First-principles data

1. CaScAs [P4/nmm, no. 129]: WC density of electronic states g(E) within roughly 0.2 eV on either side of the Fermi level 1.001 states/eV per atom
2. Hf3Te2 [I4/mmm, no. 139], -0.75% isotropic strain within the (001) plane: rVV10 wavenumber of the lowest-lying optical phonon at the Brillouin zone centre (negative if imaginary) 58.49 cm^-1
3. SnGeSi6 [Pmm2], +3% shear strain between [010] and [001]: GFN1-xTB (tight binding) wavenumber of the lowest-lying optical phonon at the Brillouin zone centre (negative if imaginary) 49.22 cm^-1
4. In4N2PAs [Pmm2, no. 25]: DFT (r2SCAN) volume per atom 21 Å³ per atom
5. wurtzite magnesium selenide, +2.4% (10-10) biaxial strain, out-of-plane dimension fixed: GW (G₀W₀@r2SCAN) calculated direct gap Eg,dir 4.273 eV; vs experimental value: unstrained MgSe (zinc blende, F-43m): band gap = 4.05 eV (300 K)
6. CaCuN [P4_2/mmc, no. 131]: DFT (r2SCAN) conduction-band effective mass 0.17 m_0
7. Al3Zn5P4 [Cm, no. 8]: hybrid DFT (HSE06) (remark: doubtful) alloy formation enthalpy from the P-3m1 parent compounds Al2P and Zn2P 14.22 meV per atom
8. Hf4RhIn [P4/mmm, no. 123], -1.2% isotropic strain within the (001) plane: DFT (r2SCAN) (remark: without LO-TO splitting) highest optical phonon frequency at Γ 170 cm^-1
9. Rh2CuIn3 [Cmmm, no. 65]: DFT (PBEsol) ΔHf -0.3 eV/atom
10. IrPdCuGa [F-43m, no. 216], under 5 GPa: DFT (r2SCAN) volume per atom 13 Å³ per atom
11. MgSc2GeO6 [R3, no. 146]: MGGAC conduction-band effective mass 0.93 m_0
12. In3P2Sb [Imm2, no. 44]: TM calculated direct gap Eg,dir 0.147 eV